First-principles data

Q: What does PBEsol give for BaCaPb in No. 129?
A: The atomic volume is 38.3 Å³ per atom.

Task: estimate the vdW-DF-cx result for a neutral K vacancy (VK) (12-fold site) in gamma-K₂CO₃ (24-atom host supercell, chemical potentials taken from the elemental phases) (remark: doubtful: it includes the strain energy of another functional's geometry).
Answer: formation enthalpy 3.84 eV

Q: What does PBEsol give for the (110) surface plane of Nb₅Mo₄Ru in No. 123 (thickness t = 6.8 Å)?
A: The E_vac − EF is 4.68 eV.

Q: What does HSE06 give for Sc₄Ru₂PdGa in No. 166?
A: The density of electronic states g(E) within roughly 0.4 eV on either side of the Fermi level is 0.355 states/eV per atom.

Q: What does PBEsol give for Al substituting for Sn (3-fold site) in Sr3Zn2Sn4 in C2/m (1 in 12)?
A: The substitutional energy is 0.75 eV.

Task: estimate the TPSS result for the (11-20) surface plane of AlBNP in No. 156 (thickness t = 4.7 Å).
Answer: ionization energy 5.40 eV

Q: What does r2SCAN give for the (101) surface plane of rutile SnO₂ (thickness t = 13.3 Å)?
A: The E_surf is 1.74 J m-2.

Q: What does PBEsol give for a (101)-oriented slab of RhAuIn₄ (parent-cubic {111} orientation, thickness of about 7 Å, with replacement of the outermost indium by gallium)?
A: The average nearest-neighbor distance ⟨dNN⟩ is 2.636 angstrom, the geometric thickness (center to center of the outermost atoms) is 5.274 angstrom and the nearest-neighbour separation between a substitutional atom and the host film is 2.501 angstrom.

Task: estimate the r2SCAN result for the (110) surface of YSO in Cmce (10.2 Å film).
Answer: E_surf 1.16 J m-2

Task: estimate the r2SCAN result for Zn-site Mg (MgZn) in ScPt₆Zn in No. 123 (on 1 of 4 sublattice sites).
Answer: density of electronic states g(E) within roughly 0.4 eV on either side of the Fermi level 0.673 states/eV per atom

Q: What does HSE06 give for a neutral Rh vacancy (VRh) (site 3 of 4) in Ti₂Rh₉Zn in No. 123 (calculated in a cell of 48 atoms)?
A: The density of electronic states g(E) within roughly 0.4 eV on either side of the Fermi level is 0.601 states/eV per atom.

Q: What does SevenNet-l3i5 (machine-learned potential) give for Sc₃Hf₉Al₂₂Ga₂ in No. 1 (long dopant–dopant distance) (remark: doubtful: the cells may differ in a second way, such as a distortion that only some of them made, so their differences needn't come from the stated change)?
A: The pair association energy (negative favors association) is -0.050 eV.